Within MACE-MPA-0 (machine-learned potential), the (11-20) face of LaFe in R-3m (7.9 Å film) is found to have an E_surf of 1.03 J m⁻².
VWMo2Si8 in Cmm2 was studied in r²SCAN+rVV10+SOC, where its V/N equals 13.1 A^3/atom.